First-principles data

rSCAN run on CuAl2-type CrSb2 in I4/mcm, (100)-layered antiferromagnetic order (remark: doubtful: it includes the strain energy of another functional's geometry) finished: total energy with respect to the ferromagnetically initialized calculation = 148.4 meV per Cr atom
PBEsol+U run on CdCr2S4 thiospinel, without spin polarization (remark: doubtful: it includes the strain energy of another functional's geometry) finished: total energy with respect to the ferromagnetically initialized calculation = 2517 meV per Cr atom
AM05 run on LiCr3O8 in Pnnm, without spin polarization (remark: doubtful: it includes the strain energy of another functional's geometry) finished: total energy with respect to the ferromagnetically initialized calculation = 213.9 meV per Cr atom
PBEsol+U run on MgCdCr4Se8 in F-43m, without spin polarization (remark: doubtful: it includes the strain energy of another functional's geometry) finished: total energy with respect to the ferromagnetically initialized calculation = 2525 meV per Cr atom
PBE run on CrNbO4 in Cmmm, without spin polarization finished: total energy with respect to the ferromagnetically initialized calculation = 1294 meV per Cr atom